Within r²SCAN+rVV10, NH$_{4}$In$_{8}$(PH$_{4}$)I$_{10}$ [P-4, tetragonal] is found to have a modulus of rigidity of 6 GPa and a modulus of elasticity of 16 GPa.
Cu$_{2}$BeO$_{4}$ [I4$_{1}$/amd, tetragonal] was studied in r²SCAN+U, where its formation enthalpy equals -1.14 eV/atom.
Within Boltzmann equation in r²SCAN+U, Fe5F18 [P-31m] (temperature: 300) is found to have an average phonon linewidth-to-frequency ratio at 300 K from the Boltzmann transport equation with r2SCAN+U of 3.20 % and a relative contribution of phonon coherences to the lattice thermal conductivity at 300 K (BTE, r2SCAN+U) of 14.94 %.
Within r²SCAN+rVV10, CuCdAuSiTe4 [Pc] is found to have a κ$_{lat}$ along the a axis at 300 K from the phonon Boltzmann equation in r2SCAN of 0.55 W/(m K), a BTE-calculated b-direction phonon thermal conductivity κ$_{ph}$ at 300 K in r2SCAN of 0.42 W/(m K), a lattice thermal conductivity along [001] at 300 K obtained by solving the BTE with r2SCAN force constants of 0.43 W/(m K), a cutoff MFP giving half of the total lattice thermal conductivity at 300 K by the BTE with the r2SCAN meta-GGA of 19.8 nm, a mean κ$_{lat}$ at 300 K with no phonon–isotope scattering (r2SCAN phonon BTE) of 0.48 W/(m K) and a Γ$_{4ph}$/Γ$_{total}$ of heat-carrying phonons at 300 K (r2SCAN, BTE) of 27.8 %.